Calculated properties

orthorhombic Be2MgTe3 (Cmc2_1) (temperature: 900, carriers: electrons, doping: 19) was studied in phonons at Γ and the response to a field (r²SCAN+rVV10), where its zero-frequency dielectric constant ε(0) given to AMSET equals 8.2 and its polar phonon effective energy ħω_eff equals 44 meV.

wurtzite GaP (P6_3mc) was studied in phonons at Γ and the response to a field (r²SCAN+rVV10), where its zero-frequency dielectric constant ε(0) given to AMSET equals 11.0 and its polar phonon effective energy ħω_eff equals 49 meV.